Task: estimate the r2SCAN-D4//ωB97X-D3(BJ) result for the gas-phase dissociation TaO2Cl → TaO2 + Cl (remark: not checked against measurements).
Answer: bond cleavage energy at 0 K 4.58 eV

Task: estimate the r2SCAN-D4//ωB97X-D3(BJ) result for LaCl3(OH2) → LaCl2(OH2) + Cl (gas phase) (remark: not checked against measurements).
Answer: bond cleavage energy at 0 K 5.45 eV

Task: estimate the CCSD(T)//ωB97X-D3(BJ) result for the reaction VCl(g) → V(g) + Cl(g) (remark: not checked against measurements; a ground state's spin is unsure).
Answer: bond cleavage energy at 0 K 4.14 eV

Task: estimate the CCSD(T)//ωB97X-D3(BJ) result for the gas-phase dissociation VO(OMe)2 → VO(OMe) + OCH3 (remark: not checked against measurements; some of this molecule's thresholds have a large triples correction).
Answer: bond cleavage energy at 0 K 4.66 eV

Q: What does r2SCAN-D4//ωB97X-D3(BJ) give for the gas-phase dissociation AlH2Me → AlHMe + H (remark: not checked against measurements)?
A: The bond cleavage energy at 0 K is 3.43 eV.

Task: estimate the r2SCAN-D4//ωB97X-D3(BJ) result for the gas-phase dissociation Ru(CO)2(PMe3) → Ru(CO)(PMe3) + CO (remark: not checked against measurements; a ground state's spin is unsure).
Answer: bond cleavage energy at 0 K 2.11 eV

Task: estimate the B2GP-PLYP-D3(BJ)//ωB97X-D3(BJ) result for the loss of CO from IrH(CO) to give IrH in the gas phase (remark: not checked against measurements; includes a large, rough spin-orbit shift).
Answer: bond cleavage energy at 0 K 2.68 eV

Q: What does CCSD(T)//ωB97X-D3(BJ) give for ZnI2 → ZnI + I (gas phase) (remark: not checked against measurements)?
A: The bond cleavage energy at 0 K is 3.22 eV.

Task: estimate the r2SCAN-D4//ωB97X-D3(BJ) result for RuCl2 → RuCl + Cl (gas phase) (remark: not checked against measurements).
Answer: bond cleavage energy at 0 K 4.22 eV

Task: estimate the r2SCAN-D4//ωB97X-D3(BJ) result for the gas-phase dissociation SiF(NMe2)3 → Si(NMe2)3 + F (remark: not checked against measurements).
Answer: bond cleavage energy at 0 K 6.82 eV

Task: estimate the B2GP-PLYP-D3(BJ)//ωB97X-D3(BJ) result for the gas-phase dissociation NbMe5 → NbMe4 + CH3 (remark: not checked against measurements).
Answer: bond cleavage energy at 0 K 1.95 eV

Q: What does r2SCAN-D4//ωB97X-D3(BJ) give for AsOCl3 → AsCl3 + O (gas phase) (remark: not checked against measurements)?
A: The bond cleavage energy at 0 K is 3.07 eV.

Task: estimate the B2GP-PLYP-D3(BJ)//ωB97X-D3(BJ) result for CF3SO3H → CF2SO2OH + F (gas phase) (parent molecule: trifluoromethanesulfonic acid) (remark: not checked against measurements).
Answer: bond cleavage energy at 0 K 5.12 eV

Q: What does r2SCAN-D4//ωB97X-D3(BJ) give for the gas-phase dissociation Ge(OH)(OtBu) → Ge(OH) + OtBu (remark: not checked against measurements)?
A: The bond cleavage energy at 0 K is 3.89 eV.

Q: What does ωB97M-V//ωB97X-D3(BJ) give for the gas-phase dissociation AlCl(NHMe) → AlCl + NHMe (remark: not checked against measurements)?
A: The bond cleavage energy at 0 K is 1.97 eV.

Task: estimate the r2SCAN-D4//ωB97X-D3(BJ) result for SiF2ClBr → SiFClBr + F (gas phase) (remark: not checked against measurements).
Answer: bond cleavage energy at 0 K 6.51 eV

Task: estimate the r2SCAN-D4//ωB97X-D3(BJ) result for the loss of OH from SiF2(OH)2 to give SiF2(OH) in the gas phase (remark: not checked against measurements).
Answer: bond cleavage energy at 0 K 5.67 eV

Q: What does r2SCAN-D4//ωB97X-D3(BJ) give for GeBr2I → GeBrI + Br (gas phase) (remark: not checked against measurements)?
A: The bond cleavage energy at 0 K is 1.79 eV.

Task: estimate the r2SCAN-D4//ωB97X-D3(BJ) result for the gas-phase dissociation Fe(CO)4(CNMe) → Fe(CO)3(CNMe) + CO (CNMe: methyl isocyanide) (remark: not checked against measurements; the double hybrid and the other functionals disagree; a ground state's spin is unsure).
Answer: bond cleavage energy at 0 K 1.90 eV

Task: estimate the ωB97M-V//ωB97X-D3(BJ) result for the gas-phase dissociation GeCl2(OMe) → GeCl(OMe) + Cl (remark: not checked against measurements).
Answer: bond cleavage energy at 0 K 1.78 eV

Task: estimate the PBE0-D3(BJ)//ωB97X-D3(BJ) result for the gas-phase dissociation Mg(NH2)(NEt2) → Mg(NEt2) + NH2 (remark: not checked against measurements).
Answer: bond cleavage energy at 0 K 3.43 eV

Q: What does ωB97M-V//ωB97X-D3(BJ) give for the gas-phase dissociation P(NMe2) → P + NMe2 (remark: not checked against measurements)?
A: The bond cleavage energy at 0 K is 3.00 eV.

Task: estimate the PBE0-D3(BJ)//ωB97X-D3(BJ) result for the gas-phase dissociation SnHI → SnI + H (remark: not checked against measurements).
Answer: bond cleavage energy at 0 K 2.38 eV

Q: What does CCSD(T)//ωB97X-D3(BJ) give for the gas-phase dissociation TaH2F → TaH2 + F (remark: not checked against measurements; a ground state's spin is unsure)?
A: The bond cleavage energy at 0 K is 6.91 eV.

Task: estimate the B2GP-PLYP-D3(BJ)//ωB97X-D3(BJ) result for the loss of NH3 from InCl3(NH3) to give InCl3 in the gas phase (remark: not checked against measurements).
Answer: bond cleavage energy at 0 K 1.25 eV

Task: estimate the r2SCAN-D4//ωB97X-D3(BJ) result for the loss of NH2 from SnF(NH2)2 to give SnF(NH2) in the gas phase (remark: not checked against measurements).
Answer: bond cleavage energy at 0 K 1.19 eV

Task: estimate the CCSD(T)//ωB97X-D3(BJ) result for the gas-phase dissociation InMe(SiMe3) → In(SiMe3) + CH3 (remark: not checked against measurements).
Answer: bond cleavage energy at 0 K 1.38 eV

Task: estimate the B2GP-PLYP-D3(BJ)//ωB97X-D3(BJ) result for the gas-phase dissociation TiCl3(NHMe) → TiCl2(NHMe) + Cl (remark: not checked against measurements).
Answer: bond cleavage energy at 0 K 4.26 eV

Task: estimate the B2GP-PLYP-D3(BJ)//ωB97X-D3(BJ) result for the gas-phase dissociation InMe(OEt) → In(OEt) + CH3 (remark: not checked against measurements).
Answer: bond cleavage energy at 0 K 0.53 eV

Q: What does PBE0-D3(BJ)//ωB97X-D3(BJ) give for AlCl2(OH) → AlCl(OH) + Cl (gas phase) (remark: not checked against measurements)?
A: The bond cleavage energy at 0 K is 4.88 eV.

Task: estimate the B2GP-PLYP-D3(BJ)//ωB97X-D3(BJ) result for HSO2 → S(O)H + O (gas phase) (remark: not checked against measurements).
Answer: bond cleavage energy at 0 K 3.74 eV

Q: What does r2SCAN-D4//ωB97X-D3(BJ) give for the gas-phase dissociation PdCl2(PMe3) → PdCl(PMe3) + Cl (remark: not checked against measurements)?
A: The bond cleavage energy at 0 K is 3.54 eV.